At the RPBE//rev-vdW-DF2 level, the bond scission step c-[C(CC)CCCHCHCH]* → c-[CCCCHCHCH]* + C2* on Ru(10-15) shows a reaction barrier measured from the adsorbed reactant of 1.32 eV.
According to r2SCAN+rVV10//rev-vdW-DF2, the reaction Rh(acac)(cod)* → Rh(cyclo[CH2CH2CHCHCH2CHCHCH])(acac)* + H* on Rh(111) precovered with 5.7 NH per nm² (1.57 nm² cell, acac: acetylacetonate, cod: 1,5-cyclooctadiene) (remark: the same calculation in rev-vdW-DF2 missed its lab check on clean surfaces' barriers; the slab's lower magnetic state isn't used) has a reaction barrier measured from the adsorbed reactant of 1.12 eV and an ETS − E(gas-phase reactant) of -0.46 eV.
According to r2SCAN+rVV10//rev-vdW-DF2, the reaction cyclo[C(CH2CH3)CH2CH2CH2CH2CH2]* → cyclo[C(CH2CH3)CH2CH2CH2CH2CH]* + H* on Mo(110) (remark: the same calculation in rev-vdW-DF2 missed its lab check) has a reaction barrier measured from the adsorbed reactant of 0.20 eV.